DFT results

PBEsol gives Si2GeC (space group P-4m2) an electronic DOS in a window of about ±0.4 eV centered on the Fermi energy of 0.198 states/eV per atom.
PBEsol gives a (10-11) slab of CaMg2Sb2 (space group P-3m1) (film thickness 10.6 Å) an electron affinity χ of 3.99 eV.